Computed values

We ran GGA-PBEsol on MoNbW2Ti4Si8 [Amm2, orthorhombic] (remark: doubtful: it includes the strain energy of another functional's geometry) and found that its ΔE_mix vs. Pmm2 Ti2WMoSi4 and Pmm2 Ti2WNbSi4 is -1.457 meV/atom.